compound  space group  case  method  result
RbH2OF  Pnma  Cl substituting for F, 1 in 8  HSE06  theoretical largest Eg near the Fermi energy 6.755 eV; theoretical E_gap (HOMO-LUMO) 6.755 eV
CaMg2Cu4  I4/mcm  -  HISS  N(E) within ~0.4 eV of EF 0.324 states/eV per atom
MgAuZn2  I4/mmm  (100) surface, 6.0 Å film  r2SCAN  WF 4.18 eV
TiZrSe₂Te₂  -  P-on-Te substitution (site 4 of 4) in a sheet, 1/12 substitution  PBEsol  WF 5.15 eV